HSE06 gives substitutional Y on the Hf site in HfNiP in Pnma, #62 (1/8 substitution) an electronic density of states near the Fermi level (within about 0.4 eV) of 0.330 states/eV per atom.
r2SCAN+rVV10 predicts that Mn substituting for Pt (site 2 of 2) in CoPt3Ni4 in P4/mmm (8.33% Mn) (remark: doubtful: the cell may not be fully relaxed) has a total magnetic moment per cell of 29.26 Bohr magnetons.
N12 predicts that the Mg5Rh6Bi (010) surface in Cmmm, #65 (13.2 Å slab) has a WF of 4.02 eV.
HSE06 gives Ge2Si7C in R3m, #160 (remark: doubtful: it includes the strain energy of another functional's geometry) a formation energy from the elements of 0.23 eV per atom.
optPBE-vdW gives substitutional Nb on the Ti site in Ti2ZnN MAX phase (1/16 substitution) a substitution energy E_sub of 0.86 eV.
PBEsol predicts that substitutional Ga on the Al site in Pt3Al in Pm-3m, #221 (1/8 substitution) has a substitution energy E_sub of 0.99 eV.
PET-MAD-S 1.6 (machine-learned potential) predicts that a neutral Ga vacancy defect (4-fold site) in Ca2Pd4Ga3Sb in P-4m2, #115 (30-atom host supercell, chemical potentials taken from the elemental phases) has a defect formation energy of 0.93 eV.
vdW-DF-C09 gives substitutional Ti on the vanadium site in L12 VCo3 (1/8 substitution) an electronic density of states near the Fermi level (within about 0.4 eV) of 1.068 states/eV per atom.